Computed values

Task: estimate the DD-RSH-CAM result for a Ge-on-Sb substitution in stibnite antimony sulfide (Wyckoff position 4c, coordinated by 5 S at an average distance of 2.70 Å).
Answer: d_NN(Ge–S) at q = +1 2.19 angstrom, Ge dopant offset from the lattice site at q = +1 0.99 angstrom, d_NN(Ge–S) at q = -1 2.38 angstrom and Ge dopant offset from the lattice site at q = -1 0.03 angstrom